When Cs2PdHgBr6 (I4/mmm) (-3% uniaxial strain along [100]) is calculated with DFT-LDA, the theoretical lowest direct bandgap is 1.289 eV.
We ran DD-r2SCANH+SOC on monoclinic C8H4Br2O2 (C2/c) and found that its theoretical lowest direct bandgap is 6.285 eV.
We ran r2SCAN0 on hexagonal Na2NbVS4 (P-6m2) and found that its theoretical lowest direct bandgap is 1.407 eV.
When Sr2OTe (P4/nmm) (at 2 GPa) is calculated with HSE, the theoretical lowest direct bandgap is 2.745 eV and the median photon energy of the optical transitions is 6.627 eV.
When rhombohedral HfNb3O6 (R-3) is calculated with HSE, the theoretical lowest direct bandgap is 2.235 eV.
When rhombohedral B7P3As2Sb2 (R3m) is calculated with ωB97X (remark: doubtful: the k-mesh, or the interpolation on it, may be too coarse), the theoretical lowest direct bandgap is 10.89 eV.
We ran HSE on triclinic Be2SnGePAs3 (P1) and found that its theoretical lowest direct bandgap is 1.637 eV and its reciprocal of the direction-averaged inverse hole effective mass is 0.205 m_0.
When monoclinic Ag2SiS3 (P2_1/c) (uniaxial strain ∥ [010]: +2%) is calculated with HSE, the theoretical lowest direct bandgap is 2.711 eV.
When orthorhombic chlorine (Cmce) (uniaxial strain ∥ [100]: +0.75%) is calculated with r2SCAN+D3(BJ), the theoretical lowest direct bandgap is 2.681 eV.
We ran rSCAN on rhombohedral zinc cyanamide (R-3m) and found that its theoretical lowest direct bandgap is 3.768 eV.
We ran DD-RSH-CAM on Ruddlesden-Popper K3Zn2F7 and found that its theoretical lowest direct bandgap is 12.16 eV and its median photon energy of the optical transitions is 22.91 eV.
When triclinic C4H6N4O3S2 (P-1) (at a pressure of 2 GPa) is calculated with rVV10 (remark: doubtful: the cell isn't fully relaxed), the theoretical lowest direct bandgap is 3.116 eV.
When tetragonal mercury tungstate (I4_1/a) is calculated with r2SCAN0, the theoretical lowest direct bandgap is 4.596 eV.
We ran evGW0@r2SCAN on triclinic As2SnTeSe4 (P1) (lattice parameters set to Sb2SnTeSe4 values) and found that its theoretical lowest direct bandgap is 2.085 eV.
When monoclinic Zn4S2SeTe (Pm) is calculated with rMS-RPBEl, the theoretical lowest direct bandgap is 0.968 eV.
We ran HSE on Ga2S3 (Cm) and found that its theoretical lowest direct bandgap is 2.610 eV. Experimentally, Ga2S3 (Cc) has a band gap of 3.2 eV.